r2SCAN predicts that the 12 O atoms (those within 4 Å of the defect) at interstitial H (charge -1; as H on metal; nearest metals Zn at 1.6 Å, Zn at 1.7 Å, Zn at 2.9 Å, Ga at 3.2 Å and In at 3.5 Å) in amorphous In-Ga-Zn oxide (In:Ga:Zn = 1:1:4) (remark: not checked against measurements; a learned potential made the glass; usually not the lowest form at this charge; includes a lasting rearrangement of the glass; without the cell's charged background, about 0.2 eV higher per unit of positive charge) has a mean O 1s ΔBE (initial state, same atoms, defective minus defect-free) of -0.05 eV.

HSE06 predicts that substitutional N at the O site in a-InGaZnO with In:Ga:Zn = 1:3:2 (at an O site originally bonded to Ga at 1.82 Å, Ga at 1.88 Å, Zn at 1.94 Å) (remark: a learned potential made the glass; not checked against measurements, and a related check on crystals missed; a single hole may be bound too weakly; one site in one model) has an effective correlation energy U_eff of 0.24 eV.

r2SCAN gives wurtzite GaN with Zn on 16.7% of the cation sites and Hf on 16.7% of the cation sites ((0001) film at -2% biaxial strain, one quasi-random Ga32Zn8Hf8N48 cell) (remark: the same calculation in r2SCAN+rVV10 missed its lab check) an εxx^∞ (x ⊥ c) of 5.83 and a high-frequency dielectric constant parallel to the c axis of 6.09.

r2SCAN+rVV10 predicts that the ligand transfer F* + SiCl4 → Cl* + SiFCl3, which hands Cl to a top Ga atom (originally bonded to 3 F and 2 O) on β-Ga2O3(010) slab with a fluorinated surface holding 11.6 F per nm² (1.37 nm² cell) (remark: the surface is metastable, as it has a lower form) has a change in zero-point energy from the adsorbed state to the transition state of -0.01 eV, a ZPE correction to the transition-state energy (vs. separated reactants) of 0.02 eV and a zero-point energy correction to the pre-reaction adsorption energy of 0.03 eV.

PBEsol ΔSCF on r2SCAN+rVV10 geometries gives a Si atom (bonded to 4 F, and to Si of the surface) of intact adsorbed SiF4 on bare C54-TiSi2(001) (coverage 0.64 per nm²) (remark: its lab check passed, but had no case like this; the thin slab distorts; the surface is metastable, as it has a lower form; a bond of the surface opens) an EB(Si 2p3/2) (EF = 0, calibrated to one experimental line) of 102.65 eV and a Si 2p3/2 BE shift from the substrate signal of 3.49 eV.

HSE06 ΔSCF gives an added Si atom (bonded to 4 Si at 2.17 to 2.24 Å; 1.1 Å into the 4H-SiC from the interface at the Si face (0001) of 4H-SiC) at Si on C's site (charge 0; 1.1 Å into the 4H-SiC from the interface at the Si face (0001) of 4H-SiC) in a stack of SiO2 on the polar faces of 4H-SiC (remark: atoms' shifts narrowly missed their lab check; one small model of the interface; the frozen core made Si's shifts 12% too large in test molecules) a Si 2p core-level shift relative to the mean binding energy inside defect-free 4H-SiC of -2.73 eV.

rev-vdW-DF2//r2SCAN+rVV10 predicts that acetylacetone (enol) adsorbed on amorphous SiO2 with 4.1 OH per nm² (coverage 0.69 per nm², intact) (remark: the same calculation in r2SCAN+rVV10 missed its lab check; one small patch, and a learned potential made the glass; the surface is metastable, as it has a lower form) has an adsorption energy E_ads (negative = exothermic) of -1.07 eV.

rev-vdW-DF2 predicts that the reaction Ru(cymene)(chd)* + O* → Ru(cyclo[C(CH(CH3)2)CHCHC(CH2)CHCH])(chd)* + OH* on Ru(0001) (chd: 1,3-cyclohexadiene, cymene: p-cymene) (remark: this method puts whole depositions too far uphill) has a reaction energy relative to isolated adsorbed species, without coadsorbate interactions of -2.09 eV.

r2SCAN gives F segregated at the Σ5 (210)[001] symmetric tilt grain boundary in fcc Rh (one solute atom per 0.81 nm²) (remark: not checked against measurements; the host has moments that may be an artifact) an E_seg^FS (substitutional site in bulk Rh → most stable site on either fracture surface, negative = bound) of -4.17 eV.

PBE0-D3(BJ)//ωB97X-D3(BJ) predicts that the gas-phase dissociation ZrCl(NMe2) → Zr(NMe2) + Cl (remark: not checked against measurements; a ground state's spin is unsure) has a BDE(0 K) of 5.41 eV.

RPBE//rev-vdW-DF2 gives the dissociation of Co(cyclo[CCHCHCHCH])* into Co* and cyclo[CCHCHCHCH]* on the Si-terminated CoSi2(111) surface (remark: no saddle was found on the path) an energy of the highest point on the proposed path relative to the adsorbed reactant of 0.97 eV.

r2SCAN+rVV10 gives monoclinic (P21/c) Hf0.5Zr0.5O2 with Al on 12.5% of cation sites and F on 6.25% of anion sites (stress-free, one quasi-random Hf14Zr14Al4O60F4 cell) an ECN of O of 3.2, a mean bond distance of O to its bonded neighbours of 2.085 angstrom, an ECN of F of 2.0 and a mean bond distance of F to its bonded neighbours of 2.065 angstrom.

r2SCAN predicts that an O atom (bonded to 2 In and 1 Ga; 2.53 Å from the defect) at an O vacancy holding one H (charge -1; as H on metal; the missing O was bonded to 1 In, 1 Ga and 1 Zn; nearest metals Zn at 1.8 Å, In at 1.8 Å, In at 2.8 Å, In at 2.9 Å and Ga at 3.1 Å) in amorphous In-Ga-Zn-O (In:Ga:Zn = 4:2:3) (remark: not checked against measurements; a learned potential made the glass; metals trap two of the electrons, and in HSE06 such forms are almost never as stable as charge +1; without the cell's charged background, about 0.2 eV higher per unit of positive charge; with the core hole its sign may differ) has an initial-state contribution to the O 1s binding energy shift from the average over O atoms in the defect-free film of -0.34 eV and an O 1s BE shift (initial state only, same atom, defective minus pristine) of -0.13 eV.

scalar-relativistic LDA gives the Na + Bi system (two neutral atoms in free space) (lowest electronic state found, classical scattering by the repulsive part of the potential, by centre-of-mass energy) (remark: not checked against measurements) an elastic momentum-transfer cross section Qm at 100 eV of 3.95 Å², an elastic momentum-transfer cross section Qm at 300 eV of 2.41 Å², an elastic momentum-transfer cross section Qm at 1000 eV of 1.23 Å² and an elastic momentum-transfer cross section Qm at 3000 eV of 0.610 Å².

PBEsol + Landauer transport predicts that the junction with 4 atomic layers of NaCl-type HfN(001) sandwiched between bcc Mo(110) electrodes (listed from the bottom up, matched at 7:5:7 surface cells, strained by up to 1.7%, each crystal's close-packed rows turned from the last one's by 9° then 9°) (remark: the same calculation in r2SCAN missed its lab check on sharp joins of pure metals; an idealized interface) has a specific resistance of 2.94 fΩ m², a mean electron reflection probability of 77.7 % and a ballistic Landauer conductance per unit area of 0.2638 ×10¹⁵ S/m².

r2SCAN with semicore states predicts that an O atom (bonded to 3 In at 2.06 to 2.15 Å) in non-crystalline In-Zn oxide of metal composition In:Zn = 5:1 (defect-free, quenched sample 1) (remark: such values missed their lab check; a learned potential made the glass) has a NQCC C_Q for ¹⁷O of 3.70 MHz.

r2SCAN predicts that an In atom (with a share of the trapped electrons; neighbours O at 2.10, 2.21, 2.22 and 2.24 Å; nearest metal In at 2.80 Å; 4.08 Å from the defect) at interstitial H (charge -1; as a hydroxyl; nearest metals Ga at 2.4 Å, Ga at 2.5 Å, Zn at 2.5 Å, Ga at 2.6 Å and In at 2.7 Å) in amorphous InGaZnO4 (cooled at 3 K/ps) (remark: such values missed their lab check, which had only other elements; a learned potential made the glass; metals trap two of the electrons, and in HSE06 such forms are almost never as stable as charge +1; includes a lasting rearrangement of the glass; the sign means little, as η is near 1) has a ¹¹⁵In quadrupolar coupling constant C_Q of -237 MHz and an asymmetry ηQ of the quadrupole coupling tensor of 0.94.

ωB97M-V//ωB97X-D3(BJ) predicts that gaseous Hf(OiPr)3 (name: triisopropoxohafnium) has a change in cation energy upon geometry optimization from the neutral structure of -0.35 eV and a ΔE for anion relaxation from the neutral equilibrium structure of -0.02 eV.

r2SCAN+rVV10 predicts that the etch step (*Ge)(*GeH)2GeH + HCl(g) → (*Ge)(*GeH)GeHCl + *GeH2 (HCl breaking the Ge-Ge chain bond) on Ge(110):H (1 H per top Ge) (1.36 nm² cell) has a change Δp in the outward component of the cell's electric dipole moment from the starting surface to the activated complex of -0.69 e Å, a transition-state Hirshfeld charge of the reacting chlorine atom of -0.34 e, a transition-state Hirshfeld charge of the reacting hydrogen atom of -0.04 e and an outward dipole moment of the cell with the products adsorbed, relative to the unreacted surface of -0.19 e Å.

harmonic transition-state theory on RPBE//rev-vdW-DF2 gives the reaction N2* → 2 N* on Si-terminated IrSi(011) (axes b < a < c) (remark: a much lower path may exist) a log₁₀ of the forward rate constant kf (s⁻¹) at 200 °C of -27.9, a log₁₀ of the forward rate constant kf (s⁻¹) at 300 °C of -21.5, a log₁₀ of the forward rate constant kf (s⁻¹) at 400 °C of -16.9, a log10 of the reverse rate constant in s⁻¹ at 300 °C, per site at unit coverages of 1.5 and a log10 of the reactive sticking coefficient at 300 °C of -35.2.

r2SCAN+rVV10 predicts that adsorbed W cluster of size n = 4 on Cu(100) (unreacted with the surface) (remark: this method missed its lab check) has an energy of the heaped or upright form less the flat-lying form of 1.62 eV.

PBEsol ΔSCF on r2SCAN geometries gives a N_{Ga} center in GaN (charge 0, atom: Ga with 4 N at 1.84 to 1.97 Å, 3.4 Å from the defect) (remark: such values missed their lab check, which had only other elements) a binding-energy shift of the Ga 2p photoemission peak from its position in the defect-free material of -0.53 eV.

r2SCAN on HSE06 geometries predicts that Ga on As's site in zinc-blende GaAs in F-43m (charge -1, spin 1/2, about C3v symmetry, nucleus: As with 4 Ga at 2.45 Å, 7.96 Å from the atom with the most spin, mean of 3 alike) (remark: rough, as it's sensitive to the k-mesh) has an eQV_zz/h at the ⁷⁵As nucleus of -6.23 MHz.

r2SCAN+rVV10 gives the reaction N-H* + SiMe3(NMe2) → N-SiMe3* + HNMe2 (SiMe3(NMe2) = (dimethylamino)trimethylsilane) on AlN(0001) with every outermost Al atom capped, 75% by NH2 and 25% by NH3 (1.00 nm² cell) (remark: this method missed its lab check on barriers; a lower path may exist; the polar slab has an unscreened field) an activation barrier relative to the adsorbed state of 2.66 eV and an apparent barrier (transition state vs. separated reactants) of 2.04 eV.

scalar-relativistic r2SCAN gives the F + Na system (two neutral atoms in free space) (lowest electronic state found, relative to the separate atoms) (remark: not checked against measurements) a pair interaction energy at an interatomic distance of 1.4 Å of -0.574 eV and a pair interaction energy at an interatomic distance of 1.5 Å of -2.571 eV.

r2SCAN predicts that decohesion between adjacent (100) planes in Ir in No. 225 (cut between atomic planes 1.92 Å apart) has an energy per unit area to pull the two half-crystals rigidly apart by 0.15 Å of 0.221 J m-2, an energy per unit area to pull the two half-crystals rigidly apart by 0.3 Å of 0.760 J m-2, an energy per unit area to pull the two half-crystals rigidly apart by 0.45 Å of 1.445 J m-2, an energy per unit area to pull the two half-crystals rigidly apart by 0.52 Å of 1.784 J m-2, an energy per unit area to pull the two half-crystals rigidly apart by 0.6 Å of 2.172 J m-2 and an energy per unit area to pull the two half-crystals rigidly apart by 0.8 Å of 3.089 J m-2.

ωB97M-V//ωB97X-D3(BJ) gives gaseous Zn(OH) (name: hydroxozinc) (remark: not checked against measurements) a first vertical ionization energy of 8.70 eV, an adiabatic ionization energy of 8.64 eV, a vertical electron affinity (VEA) of 1.45 eV, an electron affinity E(optimized neutral) − E(optimized anion) of 1.56 eV and an anion vertical detachment energy of 1.68 eV.

r2SCAN+rVV10 + harmonic transition-state theory on rescaled rev-vdW-DF2 geometries and vibrations gives diffusion of subsurface H toward the Al-terminated Al3Ta(110) surface (1.4 H atoms/nm², from its most stable site up to 2.15 Å deep to that on the surface, no tunneling) (remark: not checked against measurements) a lg(k/s⁻¹) at 200 °C of 9.5, a lg(k/s⁻¹) at 300 °C of 10.1 and a lg(k/s⁻¹) at 400 °C of 10.6.

HSE06 on r2SCAN+rVV10 geometries gives Ba3Zr2O7 in I4/mmm (remark: functionals give different space groups) a theoretical VBM–CBM gap of 4.72 eV.

r2SCAN gives an As_{O} center in m-HfO2 (charge +1, on the O site with 3 Hf at 2.04 to 2.14 Å) a Bader charge of one O atom 2.3 Å from the defect center of -1.25 e, a Bader charge of one Hf atom 2.3 Å from the defect center of 2.48 e, a Bader charge of one Hf atom 2.4 Å from the defect center of 2.49 e, a Bader charge of one Hf atom 2.7 Å from the defect center of 2.60 e, a q_Bader(O) for one atom 2.7 Å from the defect center (lower of 2 distinct values at this distance) of -1.36 e and a net Bader charge of one oxygen atom located 2.7 Å from the center of the defect, for the higher-valued of 2 kinds of site there of -1.29 e.

PBE0-D3(BJ) predicts that the gas-phase reaction Si(CH3)3(OCH(CH2N(CH3)2)(CH3)) → CH3N(CH3)CH2C(CH3)O + SiH(CH3)3 (remark: the same calculation in ωB97M-V missed its lab check on main-group barriers) has an enthalpy of activation at 298 K for a single step of 277.8 kJ/mol and an entropy of activation at 298 K and 1 bar for a single step of -12 J/(mol K).

HSE06-D3(BJ)//r2SCAN+rVV10 gives the reaction OH* + phenol → OPh* + H2O on amorphous Al2O3 with 7.2 OH per nm² (1.11 nm² cell) (remark: r2SCAN+rVV10 missed its lab check on barriers; includes a surface proton's move; one patch of a glass that a learned potential made; the slab has a lower form) an activation barrier relative to the adsorbed state of 0.97 eV.